According to DFT (LDA), perovskite KFeF3 has a density of electronic states g(E) within roughly 0.4 eV on either side of the Fermi level of 0.640 states/eV per atom, a spin polarization P close to the Fermi level of -100 % and a highest spin magnetic moment among all atomic sites of 3.803 Bohr magnetons. Experimentally, KFeF3 (Pm-3m) has an ordered moment of 4.4 μB (perovskite, for Fe, neutron diffraction).
At the WC level, neutral antisite Ca on the Pt sublattice (Ca_Pt) (site 1 of 3) in tetragonal Ca2Pt4Al3Si in P-4m2 (supercell of 30 atoms) shows a density of electronic states g(E) within roughly 0.4 eV on either side of the Fermi level of 0.469 states/eV per atom.
At the DFT-HSE06 level, WRu5Al4 in P4/mmm shows a computed electronic band gap of 0.0 eV.
At the DFT-PBEsol level, a neutral Si monovacancy (V_Si) (next to 2 C) in orthorhombic Si4C3Ge in Amm2 (32-atom supercell, referenced to the pure elements) shows an E_f of 0.0 eV.
At the DFT-r2SCAN level, CuPt7Au in Imm2 shows a density of electronic states g(E) within roughly 0.4 eV on either side of the Fermi level of 1.151 states/eV per atom and an enthalpy of mixing ΔH_mix from the Immm end members Pt8Au and Cu8Au of -45.47 meV per atom.
According to DFT-PBEsol, the neutral O self-interstitial (O_i) in monoclinic Cs2U2O7 in C2/m (33-atom supercell, referenced to the pure elements) has an E_f of 0.7 eV.
At the r²SCAN+SOC level, Se incorporated on the P sublattice (Se_P) in hexagonal HfZrAsP in P-6m2 (1 of 8 replaced) shows a density of electronic states g(E) within roughly 0.4 eV on either side of the Fermi level of 0.285 states/eV per atom.
According to DFT-PBEsol, the (010) surface of orthorhombic Mg3Ga2Al in Ibam (14.2 Å thick film) has a computed electronic band gap of 0.0 eV.